Crystal & Space group & System & Theory & Remark & Result \\
\hline
Mg2CdZnSe4 & No. 121 & - & DFT-PBEsol & - & average electron effective mass 0.13 m₀ \\
PbCdSn2Se4 & No. 47 & neutral missing Sn atom (v_Sn), 32-atom supercell, referenced to the pure elements & BEEF-vdW & doubtful: it includes the strain energy of another functional's geometry & formation energy 0.72 eV \\
Ba2AuCu & No. 38 & - & DFT-r2SCAN & - & electronic density of states near the Fermi level (within about 0.2 eV) 0.719 states/eV per atom; average Fermi velocity 4.314 10⁵ m/s \\
HfZrMo (100) & No. 107 & slab thickness = 5.0 Å & DFT-HSE06 & - & electronic density of states near the Fermi level (within about 0.2 eV) 0.965 states/eV per atom \\
davemaoite (calcium metasilicate) & No. 221 & Rh at the Si position (Rh_Si), site fraction 1/8 & DFT (LDA) & - & net spin magnetization integrated over the cell 1 Bohr magnetons; largest atomic spin magnetic moment 0.458 Bohr magnetons \\
MoReS3Te & Pm & Bi substituting for Mo (3-fold site), 1 in 4 & vdW-DF-C09 & - & electronic density of states near the Fermi level (within about 0.4 eV) 0.404 states/eV per atom \\
ScNbC2 & P63/mmc & W substituting for Sc, 1 in 8 & rVV10 & - & electronic density of states near the Fermi level (within about 0.4 eV) 0.361 states/eV per atom \\
Ga3AlP2As2 & No. 42 & - & DFT-PBEsol & - & average volume per atom 21.4 Å^3/atom \\
InGa4PAs4 (010) & No. 44 & slab thickness = 6.0 Å & PBEsol+D3 & doubtful: it includes the strain energy of another functional's geometry & surface energy per unit area 0.90 J m-2 \\
CaZnTeO5 & No. 15 & - & DFT-HSE06 & - & calculated energy band gap 3.87 eV \\
Sr2Pt6BP & No. 166 & neutral missing Sr atom (v_Sr), 30-atom supercell & DFT-r2SCAN & - & mean outward relaxation of the nearest neighbours around the defect -0.031 angstrom; maximum displacement of a host atom from its unrelaxed position 0.172 angstrom \\
Sb3AsSe6 & No. 11 & nanosheet, number of layers: 2 & r2SCAN+D4 & - & electron affinity (EA) 4.49 eV \\
GdGa2 (11-20) & No. 191 & slab thickness = 4.2 Å & DFT-PBEsol & - & calculated energy band gap 0.00 eV \\
hexagonal erbium trihydride & - & neutral missing H atom (v_H) (9-fold site), 24-atom supercell & DFT-PBEsol & - & electronic density of states near the Fermi level (within about 0.4 eV) 0.989 states/eV per atom; spin polarization around the Fermi energy -96.79 %; net spin magnetization integrated over the cell 16.6 Bohr magnetons; largest atomic spin magnetic moment 2.711 Bohr magnetons \\
KAuTe2 (100) & No. 127 & slab thickness = 8.0 Å & DFT-HSE06 & - & valence band maximum below the vacuum level 5.81 eV \\
ZnAs2F12 & P-1 & Br substituting for F (site 6 of 6), 1 in 36 & PBEsol+D3 & doubtful: it includes the strain energy of another functional's geometry & substitution energy 2.30 eV \\